First-principles data

With HSE06 on r²SCAN geometries, we obtain for a Zn atom (bonded to 5 O at 1.99 to 2.18 Å) in amorphous In-Ga-Zn oxide (In:Ga:Zn = 2:1:2) (defect-free, quenched sample 1) (remark: such values missed their lab check; a learned potential made the glass) a C_Q (e²qQ/h) of ⁶⁷Zn of -10.4 MHz.

With r2SCAN meta-GGA, we obtain for interstitial O in amorphous Ga2O3 (at a site where it rests at charge 0 as a peroxide ion, with O bonded to Ga at 1.86 Å, Ga at 2.16 Å, and O bonded to Ga at 1.90 Å, Ga at 2.16 Å) (remark: a learned potential made the glass; not checked against measurements, and a related check on crystals missed; a single hole may be bound too weakly; one site in one model) an effective Hubbard correlation energy U of the defect of -0.93 eV.

Calculations on a-InGaZnO₄:H_i (q = +1, hydroxyl, d(O–Zn) = 2.04 Å, d(O–Ga) = 2.17 Å, d(O–In) = 2.32 Å, d(H···O) = 1.85 Å to the next O) with r2SCAN meta-GGA (remark: a learned potential made the glass; this method's wavenumbers just missed their lab check) yield a harmonic O-H stretching frequency of 3308 1/cm, a d(O–H) of 0.986 Å and a net Bader charge of H of 0.59 e.

With HSE06 on r²SCAN+rVV10 geometries, we obtain for an AbA-BcB-CaC-AcA stacked WS₂ homostructure of 4 layers (atomic planes listed from the bottom, A/B/C for anions and a/b/c for cations) (remark: not checked against measurements) a vacuum-aligned VBM at Γ (upper-side vacuum) of -5.582 eV, a contribution of layer 1 from the bottom to the valence band maximum of 7 %, a contribution of layer 2 from the bottom to the valence band maximum of 35 %, a contribution of layer 3 from the bottom to the valence band maximum of 45 %, a contribution of layer 4 from the bottom to the valence band maximum of 13 % and a vacuum-aligned CBM at K (top-side vacuum reference) of -3.899 eV.

With r²SCAN+rVV10, we obtain for a surface Hf atom (bonded to 6 O, and to O of the adsorbate; 3.2 Å below the adsorbate-free surface's top heavy atom) beside intact adsorbed iPrOH on amorphous HfO₂ bearing 6.7 OH groups per square nanometer (coverage = 0.84/nm2) (remark: one small patch, and a learned potential made the glass) a smallest bond length d(Hf–O) of 2.01 Å, a maximum bond distance r_max(Hf–O) of 2.25 Å and a Hf–O bond length to the adsorbate of 2.39 Å.

Calculations on wurtzite GaN with Sc on 8.33% of the cation sites ((0001) film at +2% biaxial strain, one quasi-random Ga44Sc4N48 cell, lowest unconstrained path found for polarization reversal in 48 formula units) with HSE06 on r²SCAN+rVV10 geometries (remark: not checked against measurements) yield an energy barrier for polarization reversal of 95.1 meV per formula unit.

Calculations on C (space group P6₃/mmc, #194) (graphitic phase, under uniaxial tensile stress along [101̄0]) with optB88-vdW yield a true tensile stress at 1% strain of 9.91 GPa, a true tensile stress at 2.5% strain of 23.9 GPa, a true tensile stress at 5% strain of 44.8 GPa, a true tensile stress at 7.5% strain of 62.5 GPa, a true tensile stress at 10% strain of 77.1 GPa and a true tensile stress at 12.5% strain of 88.7 GPa.

Calculations on an O atom (bonded to 4 In; 3.99 Å from the defect) at interstitial H (charge -1; as a hydroxyl; nearest metals In at 2.3 Å, In at 2.7 Å, Zn at 2.8 Å, In at 2.8 Å and Zn at 3.0 Å) in amorphous ternary oxide containing indium and zinc in a mole ratio of 1 to 1 with HSE06 on r²SCAN geometries (remark: such values missed their lab check; a learned potential made the glass; it may ionize in a larger cell; metals trap two of the electrons, and in HSE06 such forms are almost never as stable as charge +1; includes a lasting rearrangement of the glass) yield a NQCC C_Q for ¹⁷O of 2.88 MHz.

With r²SCAN+rVV10 on rescaled PBEsol geometries, we obtain for the {100}-microfaceted close-packed step (A step) on the (111) surface of NiSi₂ (fluorite phase, monolayer step from vicinal (223), unreconstructed 15.4 Å terraces topped by an intact Si-Ni-Si triple layer, edge termination ranked second in stability by PBEsol at the middle of the chemical potential range, its most undercoordinated atom Si with 5 neighbors, 1 extra Si per repeat unit beyond bulk and terraces) (remark: rough, as it depends on the slab's thickness; such dipoles came out smaller than the few measured ones) a step-edge dipole p_step per unit cell along the step (positive if the work function drops) of -0.133 D.

Calculations on Ru in place of Al at the RuAl(110) / TiN(111) (Ti-terminated) coincidence interface (antisite areal density 1/1.64 nm⁻², 13:21 coincidence-site supercell, twisted by 11.3°, with 1.7% and -1.2% strain on TiN) with DFT (PBEsol) (remark: not checked against measurements; an idealized interface, with no sites tried inside the TiN) yield a solute segregation energy to the energetically preferred site from a substitutional site in bulk RuAl (negative if bound) of -0.73 eV.

With r2SCAN meta-GGA, we obtain for an O vacancy near the o-Hf₀.₅Zr₀.₅O₂(100)/a-SiO₂ interface (0.3 Å into the orthorhombic Hf0.5Zr0.5O2 from interface 1, total charge +2, reaction: H in the O vacancy + H on a nearby anion → the vacancy + H2) (remark: one path at one site in one model; an end point may not be fully relaxed; more than one step, with one saddle converged; the path dips below its end; not checked against measurements) an activation energy of the reverse reaction of 0.67 eV.

Calculations on an In atom (neighbours O at 2.05, 2.15, 2.15, 2.18 and 2.25 Å; nearest metal Zn at 3.00 Å; 5.08 Å from the defect) at an O vacancy (charge +1; the missing O was bonded to 1 In, 1 Ga and 2 Zn; nearest metals Ga at 1.9 Å, Zn at 2.2 Å, Zn at 2.2 Å, In at 2.9 Å and Ga at 3.2 Å) in amorphous In-Ga-Zn-O (In:Ga:Zn = 4:2:3) with r2SCAN meta-GGA (remark: a learned potential made the glass; this form is never the stable one in HSE06) yield a Ns↑ − Ns↓ in the atom's PAW sphere of 0.002 electrons, a p contribution to the atom's net spin in its projector augmented-wave (PAW) sphere of 0.001 electrons and an on-site d spin population (PAW sphere) of 0.000 electrons.

Calculations on the reaction of F⁻(aq) with the low-k SiOCH model cluster SiF₃-CH₃ that breaks the Si–C bond (plus 2 explicit H2O, etchant conc. 1 M, proceeding associatively) with LC-ωPBE-D3(BJ)/SMD//B3LYP-D4 (remark: this method missed its lab check) yield a Gibbs free energy of association of the separated reactants into the reactant complex at 25 °C of 37.1 kJ/mol, a free energy ΔG of the reaction intermediate referenced to infinitely separated reactants (adduct, 25 °C) of -14.4 kJ/mol, a Gibbs energy of the second transition state relative to the separated reactants (Si-O forms, Si-C breaks and H transfer, 25 °C) of 112.7 kJ/mol and a free energy of the product complex with respect to the isolated reactants at 25 °C of -113.7 kJ/mol.

Calculations on PH₃ on GaN(0001) where each top Ga atom carries either OH (three in four) or H₂O (one in four) (coverage 0.95 × 10¹⁴ cm⁻², molecular state) with r²SCAN+rVV10 (remark: the slab has an unscreened polarization field; the surface is metastable, as it has a lower form) yield a deformation energy of the surface of 0.04 eV, a distortion energy of the adsorbate, E_dist,ads of 0.01 eV, an adsorbate-slab interaction energy, excluding deformation energies of -0.34 eV, a nonlocal dispersion component of E_ads of -0.13 eV, a ΔZPVE upon adsorption of 0.05 eV and a highest normal-mode wavenumber of the adsorbate in the harmonic approximation of 2435 1/cm.

With rev-vdW-DF2, we obtain for decomposition of surface-bound cyclo[CH(SiI)CHCHCHCH] to surface cyclopentadienyl and surface SiI on NbSi₂(101̄2) terminated by Si (remark: not checked against measurements; a pose with a barely broken bond is lower) a ΔE of reaction with adsorbates at infinite separation of -0.30 eV.

With r²SCAN+rVV10, we obtain for CO₂ adsorbed on low-cristobalite SiO₂(101) with a surface Si–CH₃ density of 4.9 nm⁻² (coverage 0.61 × 10¹⁴ cm⁻², molecular state) (remark: at best metastable, as a reacted form is lower in r2SCAN+rVV10) a shortest non-bonded adsorbate C to surface O distance of 2.93 Å and a largest Δr(C–O) upon adsorption of 0.001 Å.

Calculations on the reaction H2* + Cl* → HCl* + H* on Si-terminated MnP-type RhSi(011) (axes b < a < c) with rev-vdW-DF2 (remark: this method missed its lab check) yield an energy barrier measured from the isolated adsorbed reactants of 1.01 eV.

With TASK, we obtain for Ti_Zn with added H near the a-Al₂O₃/a-InGaZn₄O₇ interface (2.3 angstroms inside the InGaZn₄O₇ (amorphous) from interface 1) (remark: one site in one model; the glass itself may hold the carrier; includes a wider rearrangement of the stack; a lower state of another sort isn't counted; the same calculation in HSE06 missed its lab check) a (+3/+1) charge transition level above the VBM of amorphous InGaZn₄O₇ of 2.00 eV.

Calculations on NiAs-type BiPt (space group P6₃/mmc, #194) with DFT (PBEsol) (remark: not checked against measurements) yield a ballistic conductance per unit area across the (0001) plane of 0.703 ×10¹⁵ S/m², a ballistic conductance per unit area across the (101̄0) plane of 0.815 ×10¹⁵ S/m², a ballistic conductance per unit area across the (112̄0) plane of 0.831 ×10¹⁵ S/m², a ballistic conductance per unit area across the (101̄1) plane of 0.774 ×10¹⁵ S/m² and a ballistic conductance per area, mean over all planes of 0.770 ×10¹⁵ S/m².

Calculations on an Co atom dissolved interstitially in amorphous GeSe₂ (charge state -1, EF at midgap, averaged over the lowest-energy site of each cell) with PBEsol on r²SCAN geometries (remark: not checked against measurements; a learned potential made the glass; the guest binds to a flaw of the glass in some cells; charge or spin leaves the guest in some cells; this method may prefer other sites) yield a solution energy relative to bulk Co of 0.25 eV and an E_sol vs. isolated Co atom of -5.57 eV.

With optB88-vdW//r²SCAN+rVV10, we obtain for the reaction HfCp(NMe2)3 → Hf(C5H5)(NMe2)2* + NMe2* (HfCp(NMe2)3 = (cyclopentadienyl)tris(dimethylamido)hafnium) at a full inhibitor layer of butanal (bound by butanal → C4H7O* + ½ H2; 3.8 per nm²), less one molecule per cell, on clean (0001) surface of ruthenium (1.57 nm² supercell) (remark: not checked against measurements; the inhibitors move aside, over an unknown barrier) an energy of the adsorbed products relative to the separated reactants of -1.27 eV.

With r²SCAN+rVV10, we obtain for the reaction O-H* + Ru(chd)(CO)3 → O-Ru(CO)3(chd·H)* (Ru(chd)(CO)3 = tricarbonyl(1,3-cyclohexadiene)ruthenium) on hydroxylated monoclinic ZrO2(-111), with 4.5 bridging OH per nm² (1.33 nm² cell) a Bader charge of the reacting O atom at the transition state of -1.25 e, a Bader charge of the reacting H atom at the transition state of 0.17 e, a Bader charge of the reacting Ru atom at the transition state of 0.97 e and a Bader charge of the reacting C atom at the transition state of -0.14 e.

With HSE06 hybrid DFT, we obtain for H interstitial near the m-HfO₂(001)/a-SiO₂ interface (distance to interface 1 = 0.5 Å, in a-SiO₂, CN(O) = 1 at q = +1, CN(Hf) = 2 at q = -1) (remark: one site in one model; a metastable level; the H stays a proton, with its electrons on the stack's own atoms; this method missed its lab check) a trap level Et(+1/0) above EV of monoclinic HfO₂ of 5.38 eV, an ε(+1/0) below the conduction band minimum of monoclinic HfO₂ of 0.30 eV, a (+1/0) charge transition level above the VBM of amorphous SiO₂ of 5.92 eV and an energy from the +1/0 transition level up to the amorphous SiO₂ CBM of 1.55 eV.

With CCSD(T)//ωB97X-D3(BJ), we obtain for the gas-phase ion-pair formation e⁻ + BMe(NH2) → B(NH2)⁺ + CH3⁻ + e⁻ (remark: not checked against measurements) a reaction threshold energy from thermochemistry at 0 K of 11.84 eV.